Crystal, System, Method, Remark, Signed distance from the film's outermost cation plane to its outermost oxygen atom (outward positive) [angstrom]
a shorted capacitor of polar (Pca21) HfO2 (001) between Mo(110) electrodes, "8 cation planes thick, bcc Mo strained to fit the film, abrupt single-domain model, polarization counted from cubic fluorite, with 1/2 O added and 1/2 H added for each outermost cation at its top interface, polarized away from the top interface, at the interface that the polarization points away from", r²SCAN+rVV10, not checked against measurements, 1.79